Simulation summary

[PBEsol on HSE06 geometries] HfO2 (Pca21), Ti on Hf's site next to a vacancy of O, charge -2, spin 1, on the O site with 4 Hf at a mean 2.18 Å, about C1 symmetry, nucleus: Hf with 7 O at 2.05 to 2.23 Å, 3.5 Å from the atom with the most spin (remark: hardly checked against measurements for such a metal; the electron may be partly the host's own; the isotropic part lacks core polarization): isotropic ¹⁷⁷Hf hyperfine coupling a = 7.18 MHz, axial ¹⁷⁷Hf hyperfine coupling b (A∥ = a + 2b) = -0.19 MHz